Computed values

According to B3LYP, Mg8Hg7GeO16 (C2/m) has a net magnetization of 0.00 μB per atom. According to r2SCAN+U, monoclinic Bi₂CoMnO₆ (C2/c) has a net magnetization of 0.60 μB per atom. In experiments on HoFeO3 (Pnma), the saturation moment per atom is 0.0082 μB (orthoferrite, in a saturating field, weak ferromagnetic moment of canted antiferromagnet). According to HSE06, orthorhombic HoFeO₃ (holmium ferrite) (Pnma) (remark: 4f moments left out) has a net magnetization of 0.00 μB per atom. According to PBE0, orthorhombic AlInO₄Zn (Cmcm) has a net magnetization of 0.00 μB per atom. At the r2SCAN level, monoclinic Co₇Pt₃ (C2/m) shows a net magnetization of 1.50 μB per atom. At the r2SCAN level, tetragonal Ir₅Y₆ (I4/mmm) shows a net magnetization of 0.00 μB per atom. At the HSE06 level, triclinic Ca₇Ge₁₆HgO₄₀ (P1) shows a net magnetization of 0.00 μB per atom. At the B3LYP level, monoclinic Ga₃₂O₄₇Te (C2) shows a net magnetization of 0.00 μB per atom. At the r2SCAN+rVV10 level, tetragonal O₂Sb₃Sr₆ (I4/mmm) shows a net magnetization of 0.00 μB per atom. According to r2SCAN+rVV10, rhombohedral SbSnTe₃ (R3̄) has a net magnetization of 0.00 μB per atom. At the r2SCAN level, orthorhombic GeMn₅ (Cmmm) (remark: the magnetic order is undecided) shows a net magnetization of 0.40 μB per atom. At the PBEsol level, monoclinic MoP₄ (molybdenum tetraphosphide) (C2/c) shows a net magnetization of 0.00 μB per atom.